First-principles data

thiophene adsorbed on amorphous SiO2 with 2.1 OSiMe3 and 2.1 OH per nm², non-dissociative adsorption, θ = 0.69 nm⁻²
functional: ωB97M-V//r2SCAN+rVV10
remark: not checked against measurements; one small patch, and a learned potential made the glass; the surface is metastable, as it has a lower form
E_ad (negative values indicate attraction to the surface): -0.54 eV

TiF3 adsorbed on C54-TiSi2(111) with Si termination
functional: rev-vdW-DF2
remark: this method missed its lab check
adsorption energy, with more negative values meaning stronger binding: -1.77 eV
formation energy E_f with respect to solid titanium and gaseous HF and H2: -4.97 eV

N2/a-Al2O3 with 7.2 surface OH groups per nm², non-dissociative adsorption, θ = 0.90 nm⁻²
functional: HSE06-D3//r2SCAN+rVV10
remark: not checked against measurements; one small patch, and a learned potential made the glass; the surface is metastable, as it has a lower form
E_ad (negative values indicate attraction to the surface): -0.20 eV

Ru(CH2CHCHCH2)(PhEt) adsorbed on Ru(0001) precovered with 7.5 NH per nm², 1.59 nm² cell, PhEt: ethylbenzene
functional: r2SCAN+rVV10//rev-vdW-DF2
remark: the same calculation in rev-vdW-DF2 missed its lab check on clean surfaces
adsorption energy, with more negative values meaning stronger binding: -1.59 eV
change in E_ads with respect to the pristine surface (positive = less strongly bound): 2.33 eV